First-principles data

Crystal, System, Theory, Transition level above valence band (0/-1) [eV], Transition level below conduction band (0/-1) [eV]
wurtzite-stannite CdCu2S4Sn, Li incorporated on the Cd sublattice, r2SCAN with HSE06 band edges, 0.07, 1.06